When SrMgSn in P6$_3$mc is calculated with DFT (r2SCAN), the real part of the dielectric function at 633 nm is 15 and the ε$_2$ at 633 nm is 47. We ran DFT (r2SCAN) on HfFeGe$_2$ in Pbam and found that its Hf 5d electron count per atom (filled states) is 3.2, its DOS-weighted average of E − E$_F$ over occupied Hf 5d states is -2.92 eV, its Fe 3d electron count per atom (filled states) is 6.8, its DOS-weighted average of E − E$_F$ over occupied Fe 3d states is -2.64 eV, its Ge 4s electron count per atom (filled states) is 1.4 and its DOS-weighted average of E − E$_F$ over occupied Ge 4s states is -9.22 eV. When Hf4IrPd3 in Pm is calculated with DFT (r2SCAN), the Bader partial charge averaged over Hf sites is 1.68 e, the Bader partial charge averaged over Ir sites is -2.16 e and the Bader partial charge averaged over Pd sites is -1.52 e. When MnThSe3 in Cmcm is calculated with DFT (r2SCAN), the second-order elastic constant C$_{11}$ is 138 GPa, the second-order elastic constant C$_{12}$ is 40.6 GPa, the second-order elastic constant C$_{13}$ is 56.8 GPa, the second-order elastic constant C$_{22}$ is 84.9 GPa, the second-order elastic constant C$_{23}$ is 53.3 GPa and the second-order elastic constant C$_{33}$ is 140 GPa. When the 119Sn Mössbauer spectrum of Ag7Zn5Sn in Imm2 is calculated with DFT (r2SCAN), the isomer shift (IS) at the Sn site relative to CaSnO$_3$ or SnO$_2$ is 2.83 mm/s, the QS(Sn) is -0.40 mm/s, the main component V$_{zz}$ of the EFG tensor at Sn is 4.61 ×10²¹ V/m² and the tin electric field gradient (EFG) asymmetry parameter is 0.52. When Li$_4$FeSbPo$_2$O$_{12}$ in P1 is calculated with DFT (r2SCAN), the net magnetic moment μ is 0.00 Bohr magnetons per atom. When Sr$_2$Rh$_2$Zn in Immm is calculated with DFT (r2SCAN), the volume per atom is 22.4 Å3/atom. When Ba$_2$AgAl in P2$_1$/m is calculated with DFT (r2SCAN), the worst-axis ρ$_{0λ}$ is 145 ×10⁻¹⁶ Ω m². When Y$_2$ScAl$_3$ in P4/mmm is calculated with DFT (r2SCAN), the interband part of Im ε(ω) at a photon energy of 0.5 eV is 9.5, the interband part of Im ε(ω) at a photon energy of 0.75 eV is 17, the interband part of Im ε(ω) at a photon energy of 1 eV is 27, the interband part of Im ε(ω) at a photon energy of 1.25 eV is 29, the interband part of Im ε(ω) at a photon energy of 1.5 eV is 32 and the interband part of Im ε(ω) at a photon energy of 2 eV is 30. When K$_2$NaTlF$_6$ in Fm$\bar{3}$m is calculated with DFT (r2SCAN), the Bader partial charge averaged over K sites is 0.91 e, the Bader partial charge averaged over Na sites is 0.90 e, the Bader partial charge averaged over Tl sites is 1.91 e and the Bader partial charge averaged over F sites is -0.77 e. We ran hybrid DFT (HSE06) on HgCrNpO$_6$ in C2/c and found that its calculated min. direct gap is 2.10 eV. When RaNiH6 in R-3m is calculated with hybrid DFT (HSE06), the calculated min. direct gap is 3.60 eV, the calculated band gap including spin-orbit coupling is 3.41 eV and the calculated smallest same-k valence-to-conduction gap with SOC is 3.54 eV. We ran r2SCAN+rVV10 shifted to the HSE06 gap on KPb2InCl6 in R3 and found that its direct optical absorption onset E$_{onset}$ at 1 μm⁻¹ is 3.63 eV, its calculated absorption onset energy minus bandgap is 0.00 eV, its direct optical absorption onset E$_{onset}$ at 10 μm⁻¹ is 3.81 eV, its α$_{dir}$(589 nm) is 0.00 per μm and its ideal solar cell efficiency for a 0.5 μm thick absorber with direct absorption only is 0.8 %. When KSr2UO5 in Immm is calculated with r2SCAN+U, the net magnetic moment μ is 0.00 Bohr magnetons per atom. When LaPdGeSi$_2$ in I4mm is calculated with DFT (r2SCAN), the modulus of rigidity (G) is 51.1 GPa, the E-modulus is 132 GPa, the Poisson's ratio σ is 0.29, the density is 6.51 g/cm³, the B is 105 GPa and the universal elastic anisotropy (A$_U$) is 0.08. When Ca$_4$AgAu$_3$ in Pmm2 is calculated with DFT (r2SCAN), the volume per atom is 25.5 Å3/atom.